According to MACE-MPA-0 (machine-learned potential), Mg3TaN3 (Cmcm) (remark: doubtful: the cell is unstable against strain in DFT) has a compression modulus of 104 GPa. At the DFT-PBEsol level, monoclinic La2Ba2Te3S (Cm, No. 8) shows a compression modulus of 49 GPa. At the DFT-PBEsol level, rhombohedral Ga4Ir2Sc (R-3m, No. 166) shows a compression modulus of 154 GPa. According to DFT (LDA), cubic Sc6Mg2N (Fm-3m, No. 225) has a compression modulus of 70 GPa. At the DFT-PBEsol level, orthorhombic B4P2AsSb (Amm2, No. 38) shows a compression modulus of 142 GPa. At the DFT-PBEsol level, tetragonal ordered Cd0.4Hg0.6Te (I-4m2, No. 119) shows a compression modulus of 42 GPa. At the DFT-HSE06 level, CaLaAuZn (F-43m) shows a compression modulus of 52 GPa. At the DFT-PBEsol level, trigonal ordered Mg0.125Cd0.875S (P3m1, No. 156) shows a compression modulus of 61 GPa. At the DFT (LDA) level, trigonal RhLiAgNaH6 (P3m1, No. 156) shows a compression modulus of 21 GPa. At the DFT-PBEsol level, hexagonal Zr2HfN3 (P-6m2, No. 187) shows a compression modulus of 269 GPa. At the PET-OMat-S (machine-learned potential) level, orthorhombic Zn4CdSe3Te2 (Imm2, No. 44) shows a compression modulus of 47 GPa. According to DFT-PBEsol, tetragonal Pd5AuAs (P4/mmm, No. 123) has a compression modulus of 182 GPa.